Simulation summary

Task: estimate the DFT (r2SCAN) result for interstitial Ta in alpha-Al2O3 (R-3c) (net spin 2 μB at charge -1 and 1 μB at charge -2, in a metastable form at charge -1) (remark: one charge is never the lowest (negative U); such values missed their lab check).
Answer: emission width at 0 K (hole capture at charge -2) 0.64 eV

Task: estimate the hybrid DFT (HSE06) result for the v_C–O_C complex in 4H-carborundum (on the hexagonal site of C and the quasi-cubic site of C, net spin 1 μB at charge +3 and 0 μB at charge +2) (remark: one charge is never the lowest (negative U); the pair isn't bound at some charges; such values missed their lab check).
Answer: emission width at 0 K (electron capture at charge +3) 0.42 eV